First-principles data

Within r²SCAN, orthorhombic Pca2_1 ZrO$_2$ with La and Sc on 3.12% and 3.12% of the cation sites and compensating V_O on 1.56% of the O sites (cell and ions relaxed to zero stress, single Zr$_{30}$LaScO$_{63}$ SQS cell, single-domain state, 1 along the long axis, 3 along P measured from the fluorite phase) (remark: not checked against measurements) is found to have a second-order elastic constant C44 of 82 GPa, a second-order elastic constant C55 of 76 GPa and a second-order elastic constant C66 of 108 GPa.

the polar Pca2₁ phase of HfO$_2$ with 3.12 cat.% Al and H on 1.56% of anion sites (cell and ions relaxed to zero stress, single Hf$_{31}$AlO$_{63}$H SQS cell, single-domain state, 1 along the long axis, 3 along P measured from the fluorite phase) was studied in HSE (remark: not checked against measurements), where its second-order elastic constant C44 equals 98 GPa, its second-order elastic constant C55 equals 83 GPa and its second-order elastic constant C66 equals 129 GPa.

polar orthorhombic (Pca21) Hf0.5Zr0.5O2 with Ta on 12.5% of the cation sites and N on 6.25% of the anion sites (stress-free, one quasi-random Hf14Zr14Ta4O60N4 cell, single domain, axis 1 the long one and 3 along the polarization as counted from fluorite) was studied in r²SCAN+rVV10 (remark: not checked against measurements), where its second-order elastic constant C44 equals 93 GPa, its second-order elastic constant C55 equals 94 GPa and its second-order elastic constant C66 equals 134 GPa.

the polar Pca2₁ phase of Hf$_{0.5}$Zr$_{0.5}$O$_2$ with 12.5 cat.% Y and F on 6.25% of anion sites (cell and ions relaxed to zero stress, single Hf$_{14}$Zr$_{14}$Y$_4$O$_{60}$F$_4$ SQS cell, single-domain state, 1 along the long axis, 3 along P measured from the fluorite phase) was studied in r²SCAN+rVV10 (remark: not checked against measurements), where its second-order elastic constant C44 equals 85 GPa, its second-order elastic constant C55 equals 83 GPa and its second-order elastic constant C66 equals 117 GPa.